## open-framework silicon (Si24) in Cmcm
M08-SO results
calculated widest band gap in the vicinity of the Fermi level: 3.073 eV
calculated highest occupied to lowest unoccupied eigenvalue gap: 3.073 eV
measured: band gap = 1.3 eV (Si24, orthorhombic, direct, approximate value)

## Ruddlesden-Popper Ba2SnO4 in I4/mmm, Au substituting for Sn, 1 in 5
DFT-LDA results
calculated widest band gap in the vicinity of the Fermi level: 1.139 eV
calculated highest occupied to lowest unoccupied eigenvalue gap: 0.036 eV

## LaScFe<sub>2</sub>O<sub>6</sub> in R3, neutral vacancy on the lanthanum sublattice (V<sub>La</sub>), supercell size: 40 atoms
r²SCAN0 results
calculated widest band gap in the vicinity of the Fermi level: 1.835 eV
calculated highest occupied to lowest unoccupied eigenvalue gap: 0.000 eV
total spin magnetic moment of the cell: 37 Bohr magnetons
highest spin moment of any atom: 4.288 Bohr magnetons

## Bi<sub>2</sub>FeAlO<sub>6</sub> in R-3
GGA-PBEsol results
remark: not the ground state
calculated widest band gap in the vicinity of the Fermi level: 0.618 eV
calculated highest occupied to lowest unoccupied eigenvalue gap: 0.618 eV

## BaMg<sub>2</sub>Sb<sub>2</sub> in I4/mmm, neutral vacancy on the barium sublattice (V<sub>Ba</sub>), supercell size: 45 atoms
HSE results
calculated widest band gap in the vicinity of the Fermi level: 0.702 eV

## Fr<sub>4</sub>TlF<sub>5</sub> in I4, fluorine-site chlorine (Cl<sub>F</sub>) (5-fold site), on 1 of 15 sublattice sites
GGA-PBEsol results
calculated widest band gap in the vicinity of the Fermi level: 4.308 eV
calculated highest occupied to lowest unoccupied eigenvalue gap: 4.308 eV

## Pb3SnSe2Te2 in P4mm
HSE results
calculated widest band gap in the vicinity of the Fermi level: 0.292 eV
calculated highest occupied to lowest unoccupied eigenvalue gap: 0.292 eV

## HgZn<sub>2</sub>Te<sub>3</sub> in Pm, zinc-site aluminum (Al<sub>Zn</sub>) (site 4 of 4), on 1 of 8 sublattice sites
HSE results
calculated widest band gap in the vicinity of the Fermi level: 1.028 eV
calculated highest occupied to lowest unoccupied eigenvalue gap: 0.000 eV

## Li<sub>5</sub>PS in P4/mmm, phosphorus-site arsenic (As<sub>P</sub>), on 1 of 8 sublattice sites
HSE results
calculated widest band gap in the vicinity of the Fermi level: 2.084 eV
calculated highest occupied to lowest unoccupied eigenvalue gap: 2.084 eV

## HfVSi2O7 in C2
HISS results
calculated widest band gap in the vicinity of the Fermi level: 4.461 eV
calculated highest occupied to lowest unoccupied eigenvalue gap: 4.461 eV
highest spin moment of any atom: 2.460 Bohr magnetons

## Cd4Al6O12S in I-43m, neutral Al vacancy, 46-atom cell
r²SCAN results
calculated widest band gap in the vicinity of the Fermi level: 1.737 eV
calculated highest occupied to lowest unoccupied eigenvalue gap: 0.763 eV

## Na<sub>3</sub>GaI<sub>4</sub> in I4/mmm
HSE results
calculated widest band gap in the vicinity of the Fermi level: 2.707 eV
calculated highest occupied to lowest unoccupied eigenvalue gap: 2.707 eV